Compound & System & Method & Remark & Result \\
\hline
F/Si₀.₅Ge₀.₅(100)-(2×1) at a coverage of one F on each dimer atom & etch step (*Ge)2(*GeF)SiF + HF(g) → (*Ge)(*GeF)SiF2 + *GeH (HF breaking the Si-Ge back bond), Si center, neighbors before reaction F (1.59 Å), Ge (2.38 Å), Ge (2.38 Å) and Ge (2.46 Å), scission of the 2.38 Å bond, 1.22 nm² cell & HSE06-D3(BJ)//r2SCAN+rVV10 & r2SCAN+rVV10 missed its lab check on barriers; one random arrangement of the alloy & E_act (adsorbed reactants → TS) 1.66 eV; TS energy relative to isolated reactants 1.18 eV; Ea,rev 1.73 eV \\
(101)-oriented α-cristobalite SiO₂ with 4.9 single surface silanol groups per square nanometer & etch step (*O)2GeF2 + HF(g) → (*O)GeF3 + *OH (HF breaking the Ge-O back bond; once the site has reacted with 1 HF; Ge in place of the reacting Si atom), lateral cell size: 1.63 nm² & rev-vdW-DF2//r2SCAN+rVV10 & r2SCAN+rVV10 missed its lab check on barriers & E_act (adsorbed reactants → TS) 0.85 eV; TS energy relative to isolated reactants 0.22 eV; Ea,rev 0.50 eV \\
bare (100) face of TiN & reaction RuO4 → RuO2* + O* + O* (in which further bonds part too), 1.16 nm² periodic slab model & optB88-vdW//r2SCAN+rVV10 & r2SCAN+rVV10 missed its lab check on barriers; a higher saddle may lie on the way; other bonds change too; the adsorbed molecule has a nearly broken bond & surface reaction barrier starting from the adsorbed state 1.65 eV \\
hydroxylated monoclinic ZrO2(-111), with 4.5 bridging OH per nm² & reaction O-H* + WF6 → O-WF5* + HF (first ligand exchange), computational cell spanning 1.33 nm^2 & rev-vdW-DF2//r2SCAN+rVV10 & r2SCAN+rVV10 missed its lab check on barriers; other bonds change too & activation barrier (from the start of the path) 0.79 eV; TS energy relative to isolated reactants -1.44 eV; reverse activation energy relative to the adsorbed products 1.16 eV \\
a-HfO₂ with an OH site density of 6.7 sites/nm² & reaction C11H19O2* + H* → Hthd at a full inhibitor layer of 2,2,6,6-tetramethyl-3,5-heptanedione (enol) (bound by Hthd + OH* → C11H19O2* + H2O; 1.7 per nm²), 1.19 nm² periodic slab model & optB88-vdW//r2SCAN+rVV10 & r2SCAN+rVV10 missed its lab check on layers' densities and losses; one patch of a glass that a learned potential made & energy barrier to reaction 1.20 eV; reaction energy before product desorption 0.95 eV; reaction energy after desorption of the gaseous product 2.26 eV; energy of desorption of the volatile product 1.31 eV \\
clean Si(111)-2×2 with adatoms & reaction Ga(CH3)3(g) → Ga(CH3)2* + CH3* (dissociative adsorption; Ga(CH3)2 goes to the Si rest atom and CH3 to the Si adatom) at an adatom and the nearest rest atom (bare Si and bare Si), 1.54 nm² cell & HSE06-D3(BJ)//r2SCAN+rVV10 & r2SCAN+rVV10 missed its lab check on barriers & E_act (adsorbed reactants → TS) 0.16 eV; TS energy relative to isolated reactants -0.96 eV; Ea,rev 1.83 eV \\
β-Si₃N₄(0001) surface with 6.0 NH₂/nm² and 6.0 NH/nm² & reaction N-H* + Si(nPr)(OMe)3 → N-Si(nPr)(OMe)2* + MeOH (first ligand exchange), 1.50 nm² simulation cell & ωB97M-V//r2SCAN+rVV10 with a CCSD(T) cluster correction & r2SCAN+rVV10 missed its lab check on barriers; a higher saddle may lie on the way & barrier height referenced to the adsorbed state 1.26 eV; ETS relative to separated reactants 0.45 eV; reverse activation energy from the adsorbed products 1.02 eV; effective energy barrier including the desorption step (largest climb from any state to any later state) 1.26 eV \\
(111) face of germanium capped with hydrogen atoms & reaction Si3H8(g) + H* → SiH3* + Si2H6(g) (exchange with a surface group; the two bonds swap partners) at a surface Ge atom, 1.25 nm² simulation cell & r2SCAN+rVV10 & not checked against measurements & barrier height referenced to the adsorbed state 2.08 eV; ETS relative to separated reactants 1.79 eV; reverse activation energy from the adsorbed products 2.35 eV; effective energy barrier including the desorption step (largest climb from any state to any later state) 2.08 eV \\
otherwise H-covered Ge(001)-2×1 & reaction Si2H6(g) → SiH3* + SiH3* (dissociative adsorption; SiH3 goes to the Ge atom and SiH3 to the Sn atom) at the two atoms of one dimer (bare Ge and bare Sn), 2.56 nm² cell & HSE06-D3(BJ)//r2SCAN+rVV10 & r2SCAN+rVV10 missed its lab check on barriers & barrier height referenced to the adsorbed state 0.32 eV; ETS relative to separated reactants -0.30 eV; Ea,rev 1.68 eV; overall activation energy, largest rise from any state to a later one 0.32 eV \\
Mo(110) with 0.9 F/nm² on the terrace & etch step *MoOF3 + *F → MoOF4(g) (the Mo is an adatom, and takes F from the terrace), in-plane supercell area: 1.12 nm2 & RPBE//r2SCAN+rVV10 & not checked against measurements; a lower path may exist; other bonds change too & kinetic barrier 0.62 eV; reverse activation energy from the adsorbed products 0.83 eV; overall activation barrier including product desorption (maximum energy increase from any state to a subsequent one) 2.67 eV \\
AlN(0001) with a mixed 3:1 NH₂:NH₃ termination, one group on every top Al atom & reaction N-H* + MoO2(acac)2 → N-MoO2(acac)* + Hacac (MoO2(acac)2 = bis(acetylacetonato)dioxomolybdenum), 1.00 nm² periodic slab model & r2SCAN+rVV10 & this method missed its lab check on barriers; a higher saddle may lie on the way; an unconfirmed saddle; crowded by its periodic images; the polar slab has an unscreened field & surface reaction barrier starting from the adsorbed state 1.93 eV \\
clean GaAs(001)-c(4×4)β surface & reaction Al(CH3)3(g) → Al(CH3)2* + CH3* (dissociative adsorption) at the two atoms of one dimer (bare As and bare As), middle dimer in its block, cell area 1.28 nm² & RPBE//r2SCAN+rVV10 & r2SCAN+rVV10 missed its lab check on barriers & barrier height referenced to the adsorbed state 1.63 eV; ETS relative to separated reactants 1.75 eV; Ea,rev 1.67 eV; overall activation energy, largest rise from any state to a later one 1.75 eV \\
a-Al₂O₃ with an OH site density of 7.2 sites/nm² & reaction O-H* + HfI4 → O-HfI3* + HI, 1.11 nm² periodic slab model & rev-vdW-DF2//r2SCAN+rVV10 & r2SCAN+rVV10 missed its lab check on barriers; a higher saddle may lie on the way; a lower path may exist; includes a surface proton's move; one patch of a glass that a learned potential made; other bonds change too; the slab has a lower form & surface reaction barrier starting from the adsorbed state 0.78 eV \\
bare Ru(0001) & reaction NiCp2 → Ni(C5H5)* + C5H5* (NiCp2 = bis(cyclopentadienyl)nickel), 1.01 nm² cell & r2SCAN+rVV10 & this method missed its lab check on barriers; a higher saddle may lie on the way; crowded by its periodic images; the adsorbed molecule has a nearly broken bond & surface reaction barrier starting from the adsorbed state 0.43 eV \\
five-coordinate site of α-AlF₃(011̄2) & ligand transfer F* + SnCl4 → Cl* + SnFCl3, which hands Cl to a top Al atom (originally bonded to 5 F), in-plane supercell area: 1.92 nm2 & RPBE//r2SCAN+rVV10 & r2SCAN+rVV10 missed its lab check on barriers; no saddle was found; the ligand ends on another atom & E(TS) − E(adsorbed state) 0.52 eV \\
amorphous MoO₃ with 4.1 OH/nm² (model of the native oxide on Mo) & reaction O-H* + Ru(acac)3 → O-Ru(acac)2* + Hacac (Ru(acac)3 = tris(acetylacetonato)ruthenium), 1.46 nm² periodic slab model & r2SCAN+rVV10 & this method missed its lab check on barriers; an electron probably moves on adsorption; from a constrained structure, not a true saddle; one patch of a glass that a learned potential made; the adsorbed molecule is an ion & surface reaction barrier starting from the adsorbed state 1.04 eV \\